compound  symmetry  theory  result  observed
ZrIrGe  #62  DFT (r2SCAN)  theoretical density 11.75 g/cm³; formation energy with respect to competing phases -96 meV/atom; cohesive energy per atom 6.53 eV per atom; density of states at the Fermi level 0.58 per eV per atom  -
PtO2N2Cl6  P21/c  r²SCAN+rVV10  theoretical density 3.56 g/cm³; formation energy with respect to competing phases -16 meV/atom; cohesive energy per atom 3.08 eV per atom  -
Sr9Ti8GeO27  #148  DFT (r2SCAN)  theoretical density 5.23 g/cm³; formation energy with respect to competing phases 2 meV/atom; cohesive energy per atom 6.33 eV per atom  -
3R-WSe2  -  optB86b-vdW  theoretical density 9.16 g/cm³; formation energy with respect to competing phases -551 meV/atom  WSe2 (P63/mmc): density 9.32 g/cm³
Nd4Ni2PbSb3  #25  DFT (r2SCAN)  theoretical density 7.77 g/cm³; formation energy with respect to competing phases 44 meV/atom; density of states at the Fermi level 0.40 per eV per atom  -
Hg3UCl12  #162  HSE06+D3  theoretical density 4.73 g/cm³; formation energy with respect to competing phases 33 meV/atom  -
Ba3GeO5  #140  DFT (r2SCAN)  theoretical density 6.02 g/cm³; formation energy with respect to competing phases -9 meV/atom; cohesive energy per atom 5.42 eV per atom  Ba3GeO5 (tetragonal): density 5.79 g/cm³
Pr2SnO2S3  #62  hybrid DFT (HSE06)  theoretical density 5.40 g/cm³; formation energy with respect to competing phases 12 meV/atom  -